Computed values

Calculations on VMnNaF$_{6}$ [P4$_{2}$nm, No. 102] with r²SCAN+U yield an energy of formation of -3.10 eV/atom. Calculations on PdLi$_{2}$Br$_{4}$ [I4/m, No. 87] with r2SCAN yield a density of 4.01 g/cm³, an energy above competing phases of 44 meV/atom and a cohesive energy of 2.93 eV/atom. With r2SCAN, we obtain for InAu$_{2}$Na$_{2}$ [P4/mbm, No. 127] an energy of formation of -0.33 eV/atom. Calculations on CaMnTc2O6 [Pmc21] with r²SCAN+U yield a volume of 11.2 Å³/atom.